DFT results

When interstitial O in amorphous InGaZnO4 (at a site where it rests at charge 0 as a peroxide ion, with O bonded to In at 2.15 Å, Ga at 2.20 Å, In at 2.30 Å, and O bonded to Ga at 1.95 Å, Zn at 2.13 Å) is calculated with HSE06 (relaxed in HSE06) (remark: a learned potential made the glass; not checked against measurements, and a related check on crystals missed; one site in one model; includes a lasting rearrangement of the glass), the Ec − ε(-/0) is 0.04 eV, the Ec − ε(2-/-) is 1.44 eV, the ε(2-/0) − Ev is 1.70 eV, the acceptor ionization energy (-/0) is 2.40 eV and the ε(2-/-) − Ev is 1.01 eV.